HSE06+D3 predicts that Ge2H6O2S in #63 (-2.25% [010] uniaxial strain, lateral dimensions fixed) has a theoretical band-gap energy of 4.21 eV.